Calculated properties

Crystal & Symmetry & System & Method & Remark & Result \\
\hline
Nb$_{2}$N & P$\bar{3}$1m, no. 162 & interstitial tantalum & r²SCAN & not checked against measurements; a lower, disordered structure isn't counted; it pushes an atom of Nb off its site & E$_{sol}$(Ta) vs. bulk Ta 7.85 eV \\
HfN & Fm-3m & Mg on Hf's site & PBEsol on r2SCAN geometries & not checked against measurements & heat of solution of magnesium (references: bulk Mg and bulk Hf) 1.04 eV \\
TaN & P$\bar{6}$m2, no. 187 & interstitial cadmium & optB86b-vdW on r2SCAN geometries & not checked against measurements; a structure wasn't relaxed in its final electronic state; a lower, disordered structure isn't counted; it pushes an atom of Ta off its site & E$_{sol}$(Cd) vs. bulk Cd 15.05 eV \\
OsAl & Pm$\bar{3}$m, no. 221 & tungsten replacing osmium & RPBE on r2SCAN geometries & not checked against measurements; may not be converged with the cell's size & heat of solution of tungsten (references: bulk W and bulk Os) 1.06 eV \\
ZrB$_{2}$ & P6/mmm, no. 191 & niobium replacing zirconium & r²SCAN & not checked against measurements; may not be converged with the cell's size & heat of solution of niobium (references: bulk Nb and bulk Zr) 0.90 eV \\
an extra Ta atom in organosilicate glass (SiCOH) with CH2 as a quarter of its bridges & - & charge +2, Fermi level at mid-gap, mean over cells' lowest sites & r²SCAN & not checked against measurements; the glass is a bond-switching model & E$_{sol}$ vs. bulk Ta 5.87 eV; solution energy with a gas-phase Ta atom as reference -2.04 eV \\
Ta$_{4}$N$_{3}$ & I4/mmm, no. 139 & iridium replacing nitrogen, ordered-vacancy NaCl-type structure, most stable of the symmetry-inequivalent sites & PBEsol on r2SCAN geometries & not checked against measurements & Ir impurity formation energy, referenced to bulk Ir and N$_{2}$ 7.55 eV \\
Ti$_{2}$AlN & P6$_{3}$/mmc, no. 194 & cadmium replacing titanium & PBEsol on r2SCAN geometries & not checked against measurements & heat of solution of cadmium (references: bulk Cd and bulk Ti) 3.61 eV \\